With r2SCAN, we obtain for AgPS [Pnma] a computed energy gap of 0.36 eV.